DFT results

Compound, System, Theory, Remark, Result
amorphous In-Ga-Zn oxide (In:Ga:Zn = 4:2:3), O atom (of those within 4 Å) whose 1s level changes most at an O vacancy holding one H (charge -1; with two electrons trapped on metals), LAK ΔSCF on r2SCAN geometries, not checked against measurements; a learned potential made the glass; most sites may ionize in a larger cell; some sites include a lasting rearrangement of the glass; most sites are probably less stable than at charge +1, dispersion (1 s.d.) of oxygen 1s core-level shifts among 15 sites 0.56 eV
reduced-density amorphous InGaZnO4 (ρ = 4.75 g cm⁻³), hydroxyl's O at interstitial H (charge +1), HSE06 ΔSCF on r2SCAN geometries, a learned potential made the glass; some sites aren't minima in HSE06; some sites include a lasting rearrangement of the glass, dispersion (1 s.d.) of oxygen 1s core-level shifts among 32 sites 0.33 eV
amorphous phase of In-Ga-Zn-O with 1:4:1 cation stoichiometry, hydroxyl's O at interstitial H (charge -1; with two electrons trapped on metals), LAK ΔSCF on r2SCAN geometries, a learned potential made the glass; some sites may ionize in a larger cell; some sites include a lasting rearrangement of the glass; most sites are probably less stable than at charge +1, dispersion (1 s.d.) of oxygen 1s core-level shifts among 8 sites 0.52 eV
a-In-Zn-O (cation ratio In:Zn = 2:1), hydroxyl's O at interstitial H (charge -1; with two electrons trapped on metals), LAK ΔSCF on r2SCAN geometries, a learned potential made the glass; most sites may ionize in a larger cell; some sites aren't minima in HSE06; most sites include a lasting rearrangement of the glass; most sites are probably less stable than at charge +1, dispersion (1 s.d.) of oxygen 1s core-level shifts among 8 sites 0.33 eV